HSE predicts that MgCo2B2 in I4/mmm (remark: without LO-TO splitting) has a highest zone-center phonon of 581 cm⁻¹. r²SCAN gives Pd5Ag2As in I4/mmm (-0.75% biaxial strain in the (110) plane) a lattice constant a of 4.222 Å, a lattice constant c of 14.01 Å, a density of 10.94 g/cm³, a mean distance to the nearest neighbour of 2.698 Å, a shortest distance from As to its first shell of neighbours of 2.658 Å and a longest distance from As to its first shell of neighbours of 3.016 Å. GW (G₀W₀@r²SCAN) predicts that K2TeBrCl5 in I4mm, No. 107 (+1.2% [100] uniaxial strain) has a calculated band gap of 3.96 eV. r²SCAN gives CuGaOS in P2_1/c, No. 14 a formation energy of -1.09 eV per atom. r²SCAN gives CsZnAlP2 in C2/m, No. 12 a formation energy of -0.61 eV per atom. GGA-PBEsol predicts that YbCo2Ga2 in I4/mmm, No. 139 ((001)-plane biaxial strain: -1%) has an energy relative to the unstrained cell of 1.164 meV/atom and a mean in-plane stress, positive in tension of -0.970 GPa. r²SCAN predicts that In5BP2As4 in P4mm, No. 99 has a volume of 21.5 Å³ per atom. LDA predicts that LiZrIrSi in F-43m, No. 216 has an elastic constant C44 of 114.8 GPa, a Poisson's ratio (Hill average) of 0.303, a longitudinal speed of sound in a polycrystal of 5.740 km/s, a transverse speed of sound in a polycrystal of 3.052 km/s and an elastic Debye temperature of 418.2 K. r²SCAN gives HfO2 in P42/nmc (remark: doubtful) a hole mass (harmonic mean over directions) of 1.240 m_e. GGA-PBEsol gives Sr3Bi2 in R-3c, No. 167 a hole mass (harmonic mean over directions) of 0.220 m_e. PBEsol+D3(BJ) predicts that AgIn3P2Te2 in P-4m2, No. 115 has a volume of 28.1 Å³ per atom. GGA-PBEsol gives Ta4SnC2Se in P-6m2, No. 187 (-1.5% [1-100] uniaxial strain) a density of states within about 0.2 eV of the Fermi level of 0.360 states/eV per atom and a uniaxial stress, positive in tension of -3.644 GPa. GGA-PBEsol gives VMn2Ge in P4/mmm, No. 123 (lattice fixed to that of VMn2Si) a density of states within about 0.2 eV of the Fermi level of 0.738 states/eV per atom, a mean Fermi velocity of 2.419 10⁵ m/s, a spin polarisation near the Fermi level of -61.24 % and a largest spin moment on one atom of 0.586 μB. r²SCAN+D4 gives C3Br5AuClN in P21/m (remark: doubtful: the cell's symmetry or starting geometry may have kept it from a lower structure) an electron effective mass of 1.51 electron masses. SevenNet-l3i5 (machine-learned potential) gives CsAlS2 in C2/c, No. 15 a lowest optical phonon at the zone centre (negative if imaginary) of 24.54 cm⁻¹. GGA-PBEsol gives K2Au2HfTe4 in C222, No. 21 a hole mass (harmonic mean over directions) of 0.524 m_e and a median energy of the optical transitions of 3.066 eV. r²SCAN predicts that TiMo3W2PtCu in Pm, No. 6 has a mean distance from the Cu site to its 12 nearest neighbours of 2.766 Å. PBEsol+SOC predicts that La2FeIn in P4/mmm, No. 123 has a calculated band gap of 0.00 eV. r²SCAN+D3(BJ) gives Zr3S5Se in P3m1 a formation energy of -1.61 eV per atom. LDA predicts that AuSnBi in Fddd has a density of states within about 0.4 eV of the Fermi level of 0.400 states/eV per atom. MACE-MPA-0 (machine-learned potential) gives Sr2AuAsO6 in C2/m, No. 12 ((010)-plane biaxial strain: -0.75%) a volume of 13.7 Å³ per atom. mBJ predicts that SrHOCl in P63mc has an electron effective mass of 0.51 electron masses. mTASK predicts that Li2Lu2Pd2SnSi in R3m, No. 160 (lattice fixed to that of Li2Lu2Pd2SiGe) has a calculated band gap of 0.77 eV. r²SCAN gives Sr2Ir2Al7Cd in P2/m a volume of 20.6 Å³ per atom.